With G₀W₀@r2SCAN + r2SCAN+rVV10 relaxation energies, we obtain for tin replacing magnesium in tetragonal MgSe2Zn (space group #115) (an ordered alloy) (remark: the host's gap may be too narrow; not converged with the cell's size; not checked against measurements) a transition level above valence band (+2/+1) of 1.69 eV and a transition level above valence band (+1/0) of 2.05 eV.

Calculations on Au on Zr's site in monoclinic ZrO2 (space group P21/c) (net spin 1 μB at charge +2 and 0 μB at charge +1, in a metastable form at charge +1) with HISS (remark: the host itself traps this carrier about as well; this method missed its lab check) yield a transition level above valence band (+2/+1) of 0.87 eV and a transition level below conduction band (+2/+1) of 5.27 eV.

Calculations on Mg on In's site next to P on In's site in zinc-blende InP (space group F-43m) (in its lowest form at each charge) with DD-r2SCAN yield a transition level above valence band (+1/0) of 1.19 eV, a pressure coefficient of the transition level's height above the valence band (+1/0) of 25 meV/GPa and a pressure coefficient of the transition level's depth below the conduction band (+1/0) of 62 meV/GPa.

With DFT-HSE06, we obtain for P on Si's site next to P on Si's site in ZrSiO4 (space group I41/amd) (in its lowest form at each charge) (remark: the pair may not be bound; not checked against measurements) a transition level above valence band (+2/0) of 5.41 eV, a pressure coefficient of the transition level's height above the valence band (+2/0) of 19 meV/GPa and a pressure coefficient of the transition level's depth below the conduction band (+2/0) of 9 meV/GPa.

With r2SCAN+rVV10 with HSE06 band edges, we obtain for platinum replacing arsenic in α-arsenic triselenide (on the 4e site with 3 Se neighbours at a mean 2.42 Å) (remark: spin-orbit coupling matters here, and is left out; less sure for a partly filled d or f shell) a transition level above valence band (+1/0) of 0.54 eV, a transition level below conduction band (+1/0) of 1.46 eV, a transition level above valence band (0/-1) of 1.24 eV, a transition level below conduction band (0/-1) of 0.76 eV, a transition level above valence band (-1/-3) of 1.54 eV and a transition level below conduction band (-1/-3) of 0.45 eV.

With HISS, we obtain for the complex formed by sodium at an interstitial site and a carbon substitutional in diamond cubic silicon (space group #227) (net spin 0 μB at charge +1 and 1 μB at charge 0) (remark: one charge is never the lowest (negative U); the pair isn't bound at some charges; this method missed its lab check) a transition level above valence band (+1/0) of 1.25 eV and a transition level below conduction band (+1/0) of 0.17 eV.

With DFT-HSE06, we obtain for Er on Hf's site in HfZrO4 (space group Cmmm) (remark: a lower state may be missing; the host's gap may be too narrow; not checked against measurements; 4f levels left out) a transition level above valence band (+1/-1) of 0.42 eV and a transition level below conduction band (+1/-1) of 4.94 eV.

Calculations on the complex formed by fluorine at an interstitial site and a silicon-on-carbon antisite defect in 4H-silicon carbide (on the quasi-cubic site of C, net spin 0 μB at charge +3 and 1 μB at charge +2) with DD-r2SCAN (remark: one charge is never the lowest (negative U)) yield a transition level above valence band (+3/+2) of 1.08 eV and a transition level below conduction band (+3/+2) of 2.43 eV.

With HISS, we obtain for a tin-site vacancy in rutile tin dioxide (net spin 1 μB at charge -1 and 2 μB at charge -2, in a metastable form at charge -1) (remark: may be a broken-symmetry spin state; one charge is never the lowest (negative U); this method missed its lab check) a transition level above valence band (-1/-2) of 2.35 eV and a transition level below conduction band (-1/-2) of 1.70 eV.

With DFT-HSE06, we obtain for silver replacing aluminum in 2H-aluminum nitride (net spin 1 μB at charge -1 and 0 μB at charge -2) a transition level above valence band (-1/-2) of 2.44 eV and a transition level below conduction band (-1/-2) of 3.15 eV.

With HISS, we obtain for the complex formed by hydrogen at an interstitial site and gallium replacing aluminum in corundum (alumina) (net spin 1 μB at charge 0 and 0 μB at charge -1) (remark: one charge is never the lowest (negative U); this method missed its lab check) a transition level above valence band (0/-1) of 5.20 eV and a transition level below conduction band (0/-1) of 4.24 eV.

Calculations on a gallium interstitial in zincblende gallium phosphide (space group #216) (net spin 0 μB at charge +1 and 1 μB at charge 0) with DFT-HSE06 (remark: one charge is never the lowest (negative U)) yield a transition level above valence band (+1/0) of 2.09 eV and a transition level below conduction band (+1/0) of 0.17 eV.

With DD-r2SCAN, we obtain for the complex formed by fluorine at an interstitial site and a sulfur substitutional in diamond-cubic germanium (in its lowest form at each charge) a transition level above valence band (+1/-1) of 0.65 eV, a pressure coefficient of the transition level's height above the valence band (+1/-1) of -1 meV/GPa and a pressure coefficient of the transition level's depth below the conduction band (+1/-1) of 50 meV/GPa.

With DD-RSH-CAM, we obtain for cadmium replacing boron in monoclinic Al7BN8 (space group #8) (an ordered alloy) (remark: a charge may not be stable; this method missed its lab check) a transition level above valence band (+1/0) of 0.53 eV, a transition level below conduction band (+1/0) of 5.37 eV, a transition level above valence band (0/-1) of 1.22 eV and a transition level below conduction band (0/-1) of 4.67 eV.

With rev-vdW-DF2, we obtain for F on Sb's site in free-standing monolayer antimonene (buckled honeycomb) (remark: the same atoms are lower as another defect; such values missed their lab check) a transition level above valence band (0/-1) of 1.24 eV, a transition level below conduction band (0/-1) of -0.02 eV and a transition level relative to the vacuum level (0/-1) of -3.71 eV.

Calculations on silver replacing aluminum in cubic AlAs4In3 (space group #215) (an ordered alloy) with r2SCAN+rVV10 with HSE06 band edges (remark: not converged with the cell's size; spin-orbit coupling matters here, and is left out; less sure for a partly filled d or f shell) yield a transition level above valence band (0/-1) of 0.23 eV and a transition level below conduction band (0/-1) of 0.80 eV.